Simulation summary

When Sr₃Sn₂O₇ [Cmcm] is calculated with r2SCAN, the E_above_hull is 1 meV per atom, the cohesion energy is 5.22 eV atom⁻¹, the crystallographic density Dx is 5.97 g cm⁻³ and the ΔHf (incl. SOC) is -2.570 eV atom⁻¹. We ran r2SCAN on 3R-CuInO₂ and found that its E_above_hull is 21 meV per atom, its cohesion energy is 4.32 eV atom⁻¹ and its crystallographic density Dx is 6.39 g cm⁻³.